Simulation summary

| crystal | case | method | remark | log10 of an upper bound on the high-pressure rate constant in s⁻¹ at 200 °C | log10 of an upper bound on the high-pressure rate constant in s⁻¹ at 300 °C | log10 of an upper bound on the high-pressure rate constant in s⁻¹ at 400 °C |
|---|---|---|---|---|---|---|
| gas-phase reaction ZrCp(NH2)3 → ZrCp(NH2)2 + NH2 | - | a collision-limit estimate on PBE0-D3(BJ) | not checked against measurements | -23.3 | -16.0 | -10.9 |
| the gas-phase reaction Zr(OH)2 → Zr(OH) + OH | - | a collision-limit estimate on PBE0-D3(BJ) | not checked against measurements; a ground state's spin is unsure | -41.3 | -31.1 | -23.9 |
| the gas-phase reaction NiCl2(OH2) → NiCl2 + H2O | - | a collision-limit estimate on PBE0-D3(BJ) | not checked against measurements | 7.6 | 9.0 | 10.0 |
| the gas-phase reaction SiI(OMe)3 → Si(OMe)3 + I | - | a collision-limit estimate on PBE0-D3(BJ) | not checked against measurements | -20.3 | -13.8 | -9.3 |
| gas-phase reaction S(NEtMe)2 → S(NEtMe) + NEtMe | - | a collision-limit estimate on ωB97M-V//PBE0-D3(BJ) | not checked against measurements | -1.2 | 2.6 | 5.2 |
| gas-phase reaction PdI2 → PdI + I | - | a collision-limit estimate on PBE0-D3(BJ) | not checked against measurements | -2.8 | 0.5 | 2.7 |
| gas-phase reaction Si(NMe2)3(NSi2H6) → Si(NMe2)3 + NSi2H6 | NSi2H6: disilylamido | a collision-limit estimate on ωB97M-V//PBE0-D3(BJ) | not checked against measurements | -35.0 | -25.2 | -18.4 |
| gas-phase reaction VI3 → VI2 + I | - | a collision-limit estimate on ωB97M-V//PBE0-D3(BJ) | not checked against measurements; unsure, as CCSD(T) disagrees | -3.0 | 0.2 | 2.5 |